| compound | functional | specific interfacial energy [J m-2] |
|---|---|---|
| Gd3Si5 contact on Si(111) | r2SCAN | 0.28 |
| ZrSi contact on Si(110), with Sn segregation | r2SCAN | 1.41 |
| ZrSi contact on Si(110), with Sc segregation | r2SCAN | 0.65 |
| Cr contact on ZnTe(001) | r2SCAN | 2.08 |
| Zr3Si2 contact on ZnTe(001) | r2SCAN | 0.29 |
| ZrZn2 contact on CdTe(001) | r2SCAN | 0.36 |
| TiRu contact on GaN(000-1) | r2SCAN | 1.79 |
| Ga on InP(001) | r2SCAN | 0.34 |
| NbAu2 contact on SiGe(100) | r2SCAN | 0.95 |
| V3Sb contact on Si(111) | r2SCAN | 0.68 |
| Bi contact on GaSb(100) | r2SCAN | 0.48 |
| HfGe2 contact on β-Ga2O3(001) | r2SCAN | 0.43 |